First-principles data

Crystal & Symmetry & Case & Method & Remark & Result \\
\hline
trigonal ordered GaTe$_{0.5}$S$_{0.5}$ & P$\bar{3}$m1, #164 & nanosheet, thickness of 2 layers & HSE06+D3 & - & ionization energy 5.72 eV \\
monoclinic MgZn$_{5}$STe$_{5}$ & Pm, #6 & - & SevenNet-l3i5+D3(BJ) (machine-learned potential) & - & formation energy -0.53 eV/atom \\
Sc4MoAl3 & I4/mmm & neutral Sc vacancy, 32-atom cell, from the pure elements & DFT (PBEsol) & - & formation energy 2.94 eV \\
LiAlSi & F-43m & neutral Al vacancy, 48-atom cell & r2SCAN meta-GGA & - & mean outward shift of the defect site's first shell of neighbours 0.250 Å; largest shift of a host atom 0.293 Å \\
HfGeTe & - & film, in (100) orientation,, thickness ≈ 10 Å, Sn substituted for the outermost Ge & DFT (PBEsol) & - & work function 4.30 eV \\
ScAgGa & P63/mmc & - & HSE06 hybrid DFT & - & density of states within about 0.2 eV of the Fermi level 0.468 states/eV per atom \\
tetragonal CoAl$_{4}$ & I4/mmm, #139 & Al$_{\mathrm{Co}}^{×}$, 25-atom supercell, Co-rich conditions & MACE-MPA-0 (machine-learned potential) & - & formation energy 1.96 eV \\
monoclinic CsGaSe$_{2}$ & C2, #5 & I$_{\mathrm{Se}}$ (6-fold site), on 1 of 16 sublattice sites & HSE06 hybrid DFT & - & calculated widest gap near the Fermi level 1.581 eV; calculated gap between filled and empty levels 1.121 eV; net spin moment of the cell 1 μB; largest spin moment on one atom 0.255 μB \\
GeBi2Te4 & R-3m & Be substituting for Ge, 1 in 4 & SevenNet-l3i5 (machine-learned potential) & doubtful: it includes the strain energy of another functional's geometry & substitution energy 0.33 eV \\
orthorhombic Sc$_{4}$HfN$_{5}$ & Immm, #71 & - & r2SCAN meta-GGA & - & volume 11.4 Å³/atom \\
tetragonal Mn$_{3}$Co & P4/mmm, #123 & - & MEAM (force field) & - & lowest optical phonon at the zone centre (negative if imaginary) 166.5 cm⁻¹ \\
orthorhombic ordered TaSi$_{0.5}$Ge$_{1.5}$ & Amm2, #38 & - & PET-OMat-S (machine-learned potential) & - & volume 16.0 Å³/atom \\
tetragonal MgSc$_{4}$Al$_{5}$(101) slab & P4/mmm, #123 & 9.3-Å-thick slab & HSEsol & - & work function 3.69 eV \\
ScAlN2 & - & (001) film, about 8 Å thick ({100} on the underlying cubic axes), with Y for the outermost Sc & r2SCAN meta-GGA & - & calculated band gap 0.00 eV \\
cubic Rb$_{2}$AgCrCl$_{6}$ & Fm$\bar{3}$m, #225 & Ag$_{\mathrm{Cr}}^{×}$, pure-element reservoirs, 40-atom supercell & DFT (PBEsol) & doubtful & formation energy 2.75 eV \\
monoclinic Ga$_{2}$TeS$_{4}$ & C2/m, #12 & - & r2SCAN+D3(BJ) & - & formation energy -0.60 eV/atom \\
hexagonal ZrRh$_{6}$Ge$_{4}$ & P$\bar{6}$m2, #187 & - & DFT (PBEsol) & - & formation energy -0.68 eV/atom \\
hexagonal Co$_{4}$Ni$_{3}$Pd & P$\bar{6}$m2, #187 & - & PET-OMat-S (machine-learned potential) & - & elastic constant C44 67.94 GPa; highest zone-centre vibration of the computed cell 294.7 cm⁻¹; energy of mixing from CoNi and CoPd in the P-6m2 structure 12.14 meV/atom; Poisson's ratio (Hill average) 0.305; longitudinal speed of sound in a polycrystal 5.580 km/s; transverse speed of sound in a polycrystal 2.956 km/s \\
tetragonal Sc$_{2}$Sb(101) slab & P4/nmm, #129 & 3.7-Å-thick slab & SOGGA & - & work function 2.37 eV \\
orthorhombic Ba$_{2}$Si(010) slab & Pnma, #62 & 13.2-Å-thick slab & WC & - & ionization energy 1.10 eV \\
tetragonal Mn$_{3}$Fe$_{4}$ & I4/mmm, #139 & - & PET-OMat-S (machine-learned potential) & without LO-TO splitting & highest zone-center phonon frequency 276 cm-1 \\
trigonal Ru$_{5}$Co$_{3}$(11$\bar{2}$0) slab & P3m1, #156 & 6.6-Å-thick slab & HSE06 hybrid DFT & doubtful: it includes the strain energy of another functional's geometry & surface energy 2.54 J/m2 \\
tetragonal MoIr$_{3}$Al$_{2}$(101) slab & P4/mmm, #123 & 13.8-Å-thick slab & HSE06 hybrid DFT & - & calculated band gap 0.00 eV \\
rhombohedral Lu$_{2}$CCl$_{2}$ & R$\bar{3}$m, #166 & nanosheet, thickness of 2 layers & rev-vdW-DF2 & - & electron affinity 4.96 eV \\